| formula | symmetry | case | method | density of states within about 0.2 eV of the Fermi level [states/eV per atom] | spin polarisation near the Fermi level [%] | largest spin moment on one atom [μB] |
|---|---|---|---|---|---|---|
| PtNi4 | I4/m | -1.5% uniaxial strain along [110] | N12 | 1.519 | -74.94 | 0.602 |